Computed values

* WP<sub>2</sub> in Cmc2<sub>1</sub>, No. 36, (001)-plane biaxial strain: +1%: PBEsol lowest optical phonon frequency at Γ (imaginary shown as negative) 160.1 cm^-1
* CaPd<sub>2</sub>Sn in R-3m, No. 166, +3% uniaxial strain parallel to [1-100]: HSE06 lowest optical phonon frequency at Γ (imaginary shown as negative) 79.65 cm^-1
* CoNi<sub>2</sub>Ga in P4/mmm, No. 123, uniaxial strain ∥ [001]: -3%, transverse dimensions constant: PBEsol lowest optical phonon frequency at Γ (imaginary shown as negative) 182.5 cm^-1
* Sc<sub>2</sub>AgIn in P4/mmm, No. 123, P = 1 GPa: r²SCAN lowest optical phonon frequency at Γ (imaginary shown as negative) 92.82 cm^-1
* In<sub>4</sub>NAs<sub>2</sub>Sb in I-4, No. 82: BEEF-vdW lowest optical phonon frequency at Γ (imaginary shown as negative) 46.37 cm^-1
* K2GeSeTe in P21/m: PBEsol lowest optical phonon frequency at Γ (imaginary shown as negative) 37.19 cm^-1
* Ga2Al2BSb5 in R3m: PET-OMat-S (machine-learned potential) lowest optical phonon frequency at Γ (imaginary shown as negative) 34.14 cm^-1
* ordered Cd<sub>0.25</sub>Zn<sub>0.75</sub>Se in P-4m2, No. 115: PBEsol lowest optical phonon frequency at Γ (imaginary shown as negative) 43.81 cm^-1, lattice thermal conductivity at room temperature, averaged over x, y and z 7.529 W/(m·K), phonon thermal conductivity κ<sub>ph</sub> in the plane normal to c at room temperature 8.176 W/(m·K), c-axis κ<sub>lat</sub> at room temperature 6.235 W/(m·K), lattice thermal conductivity (κ<sub>xx</sub> + κ<sub>yy</sub> + κ<sub>zz</sub>)/3 at room temperature with one isotope per element 7.751 W/(m·K)
* Ta2MoSi in Ama2: PET-MAD-S 1.6 (machine-learned potential) lowest optical phonon frequency at Γ (imaginary shown as negative) 112.9 cm^-1
* Pb<sub>2</sub>ZnO<sub>2</sub>I<sub>2</sub> in C2/m, No. 12: r²SCAN+rVV10 lowest optical phonon frequency at Γ (imaginary shown as negative) 52.19 cm^-1
* Ag<sub>2</sub>ZnHfTe<sub>4</sub> in I-4, No. 82: PBEsol lowest optical phonon frequency at Γ (imaginary shown as negative) 27.77 cm^-1
* KYS<sub>2</sub> in P6<sub>3</sub>/mmc, No. 194: r²SCAN lowest optical phonon frequency at Γ (imaginary shown as negative) 48.32 cm^-1, lattice thermal conductivity at room temperature, averaged over x, y and z 5.200 W/(m·K), phonon thermal conductivity κ<sub>ph</sub> in the plane normal to c at room temperature 6.457 W/(m·K), c-axis κ<sub>lat</sub> at room temperature 2.686 W/(m·K), lattice thermal conductivity (κ<sub>xx</sub> + κ<sub>yy</sub> + κ<sub>zz</sub>)/3 at room temperature with one isotope per element 5.240 W/(m·K)
* Sc<sub>4</sub>SnO<sub>8</sub> in C2/m, No. 12: r²SCAN lowest optical phonon frequency at Γ (imaginary shown as negative) 100.4 cm^-1, mean high-frequency relative permittivity 4.019, n<sub>∞</sub> (orientational average) 2.005
* IrNi in Pmmn, No. 59: BEEF-vdW lowest optical phonon frequency at Γ (imaginary shown as negative) 128.4 cm^-1
* In2GeBr2I2 in C2/m: SevenNet-l3i5 (machine-learned potential) lowest optical phonon frequency at Γ (imaginary shown as negative) -82.38 cm^-1
* Hf3C2P in P-3m1: SevenNet-0 (machine-learned potential) lowest optical phonon frequency at Γ (imaginary shown as negative) 88.55 cm^-1